## TaMoRh<sub>3</sub>Co<sub>3</sub> (P-6m2), neutral antisite Rh on the Co sublattice (Rh<sub>Co</sub>), simulation box of 24 atoms
HSE06 hybrid DFT results
remark: doubtful
net spin moment of the cell: 13.79 μB

## (110) MgSc<sub>2</sub>Zn surface (P4mm), t<sub>film</sub> = 4.4 Å
r2SCAN meta-GGA results
mean distance to the nearest neighbour: 2.805 Å
distance between the film's outermost nuclei: 2.291 Å
shortest distance between two atoms: 2.727 Å

## In<sub>3</sub>GaSe<sub>2</sub>S<sub>2</sub> (Pm), As replacing S (As<sub>S</sub>) (site 1 of 4), substitution level 1/8
HSE06+D3(BJ) results
remark: doubtful: it includes the strain energy of another functional's geometry
substitution energy: 2.1 eV

## Ru2Al3 (I4/mmm), Co substituting for Al (next to 6 Al and 8 Ru), 1 in 15
HSE06 hybrid DFT results
density of states within about 0.4 eV of the Fermi level: 0.215 states/eV per atom
spin polarisation near the Fermi level: -1.93 %
net spin moment of the cell: 2.256 μB
largest spin moment on one atom: 2.407 μB

## FeCo3Ni2 (P3m1), (11-20) surface, 4.9 Å film
r2SCAN meta-GGA results
net moment: 1.7 μB per atom

## ZrMnGe<sub>2</sub> (P4/nmm), Mo replacing Mn (Mo<sub>Mn</sub>), substitution level 1/8
r2SCAN meta-GGA results
remark: doubtful: the reference from which the result counts may be unsound
substitution energy: 0.1 eV

## HfTiN<sub>2</sub>O (I4mm), Zr replacing Ti (Zr<sub>Ti</sub>), substitution level 1/5
SOGGA11 results
calculated widest gap near the Fermi level: 1.344 eV
calculated gap between filled and empty levels: 1.344 eV

## In2SnBr2I2 (C2/m)
DFT (PBEsol) results
calculated smallest direct gap: 1.164 eV

## Yb<sub>2</sub>FeS<sub>4</sub> (I4<sub>1</sub>/amd)
DFT (PBEsol) results
lattice constant a: 7.547 Å
lattice constant c: 10.67 Å

## HfPt5Al (P4/mmm)
r2SCAN meta-GGA results
lattice constant a: 3.995 Å
lattice constant c: 7.075 Å

## KAuS3 (C2/c), (001) surface, 6.9 Å film
r²SCAN+D3(BJ)-ATM results
ionization potential: 4.9 eV

## wurtzite cadmium selenide (P6<sub>3</sub>mc), Te replacing Cd (Te<sub>Cd</sub>), substitution level 1/18
DFT-LDA results
remark: doubtful
calculated widest gap near the Fermi level: 0.455 eV
lab value: undoped CdSe (P63mc): band gap 1.74 eV (300 K)

## Au3Cu (Pm-3m), Bi substituting for Au, 1 in 24
r2SCAN meta-GGA results
remark: doubtful
density of states within about 0.4 eV of the Fermi level: 0.307 states/eV per atom

## rock-salt zinc oxide (Fm-3m), Na replacing Zn (Na<sub>Zn</sub>), substitution level 1/27
optB88-vdW results
remark: doubtful: it includes the strain energy of another functional's geometry
substitution energy: 0.3 eV

## (0001) Ni<sub>6</sub>Zn<sub>8</sub>Ga surface (R-3), t<sub>film</sub> = 9.7 Å
HSE12s results
remark: doubtful: it includes the strain energy of another functional's geometry
surface energy: 1.2 J/m²

## PtS (P42/mmc), Ta substituting for Pt, 1 in 16
r2SCAN meta-GGA results
lattice constant a: 3.501 Å
lattice constant c: 6.141 Å
mean distance from the doped site to its 4 nearest neighbours: 2.459 Å
change in volume per atom: 0.820 %

## PbGe<sub>3</sub>O<sub>8</sub> (P2)
MACE-MPA-0 (machine-learned potential) results
shear modulus (Hill average): 83.71 GPa
Young's modulus (Hill average): 217.9 GPa
highest zone-centre vibration of the computed cell: 691.5 cm⁻¹
energy of mixing from PbO2 and GeO2 in the Pbcn structure: 49.03 meV/atom
Poisson's ratio (Hill average): 0.302
longitudinal speed of sound in a polycrystal: 6.409 km/s

## (001) Cr<sub>3</sub>Co surface (Cmcm), t<sub>film</sub> = 8.0 Å
BEEF-vdW results
remark: doubtful
density of states within about 0.2 eV of the Fermi level: 1.249 states/eV per atom
spin polarisation near the Fermi level: 28.38 %
largest spin moment on one atom: 1.673 μB

## AgPd<sub>2</sub>AuO<sub>4</sub> (P2/m), neutral O vacancy (V<sub>O</sub>) (4-fold site), simulation box of 24 atoms
SCAN0 results
calculated gap between filled and empty levels: 0.789 eV

## MgCd<sub>4</sub>Zn<sub>3</sub>S<sub>8</sub> (P3m1), In replacing Zn (In<sub>Zn</sub>) (site 3 of 3), 16.7% In doping
DD-r²SCANH results
remark: doubtful
net spin moment of the cell: 0.250 μB
largest spin moment on one atom: 0.063 μB

## Rb<sub>2</sub>PoBr<sub>6</sub> (Fm-3m), Sb replacing Po (Sb<sub>Po</sub>), substitution level 1/4
vdW-DF2 results
net spin moment of the cell: 0.997 μB
largest spin moment on one atom: 0.157 μB

## SrLa7 (Immm)
r2SCAN meta-GGA results
volume: 39 Å³ per atom

## CaCr2B6 (Immm), Co substituting for Cr, 1 in 6
MS1 results
remark: doubtful: the average over energy may be far from the value at the Fermi level itself, and can even change the other way
density of states within about 0.4 eV of the Fermi level: 0.400 states/eV per atom

## FePdSb4 (P21/c), (010) surface, 12.7 Å film
HISS results
calculated band gap: 0.0 eV